{"compound": "Sc3Ir2Co", "space_group": "No. 164", "method": "SOGGA", "calculated energy band gap [eV]": 0.00}
{"compound": "Ti8CO4", "space_group": "No. 115", "system": "neutral interstitial Ti, 26-atom supercell", "method": "HISS", "N(E) within ~0.4 eV of E_F [states/eV per atom]": 0.344}
{"compound": "(101)-oriented MoRh3Zn2 surface", "space_group": "No. 123", "system": "slab thickness = 8.2 Å", "method": "r2SCAN+SOC", "surface energy [J m⁻²]": 2.27}
{"compound": "(001)-oriented BaCuBSe3 surface", "space_group": "No. 12", "system": "slab thickness = 21.2 Å", "method": "HISS+SOC", "IP [eV]": 5.22}
{"compound": "TaNbVW", "space_group": "No. 216", "method": "LDA", "N(E) within ~0.2 eV of E_F [states/eV per atom]": 1.268, "avg. Fermi velocity v_F [10⁵ m/s]": 5.040}
{"compound": "(111)-oriented Rh3Sn surface", "space_group": "No. 221", "system": "slab thickness = 6.8 Å", "method": "HSE06", "N(E) within ~0.2 eV of E_F [states/eV per atom]": 0.312}
{"compound": "(100)-oriented ScTe2 surface", "space_group": "No. 71", "system": "slab thickness = 11.7 Å", "method": "HISS", "workfunction [eV]": 5.19}
{"compound": "YPt2Si", "space_group": "Pnma", "system": "(100) surface, 10.9 Å film", "method": "LDA", "N(E) within ~0.2 eV of E_F [states/eV per atom]": 0.606}
{"compound": "Mo2SSe2Te", "space_group": "No. 12", "system": "nanosheet, 2L", "method": "MGGAC", "calculated direct band gap [eV]": 1.535}
{"compound": "Co6Pd", "space_group": "No. 139", "method": "PBEsol", "net magnetic moment μ [μ_B/atom]": 1.45}
{"compound": "(001)-oriented Ti2IrGe2 surface", "space_group": "No. 12", "system": "slab thickness = 8.4 Å", "method": "r2SCAN", "calculated energy band gap [eV]": 0.00}
{"compound": "(11-20)-oriented BaNiF6 surface", "space_group": "No. 166", "system": "slab thickness = 3.7 Å", "method": "SG4", "IP [eV]": 7.87}